DFT results

[r²SCAN+SOC] Ta9NbO25 (I-4, tetragonal): spin splitting ΔEVB = 3 meV, SOC-induced conduction-band spin splitting = 21 meV, conduction-band spin-splitting coefficient α = 0.20 eV Å
[r²SCAN] Rh3Zn (C2/m): average net Bader charge per Rh atom = -0.16 e, average net Bader charge per Zn atom = 0.48 e
[HSE] CuNpI6 (C2/m): calculated Eg = 1.04 eV
[r²SCAN] TaFeCoSn (F-43m): net magnetic moment μ = 0.50 Bohr magnetons per atom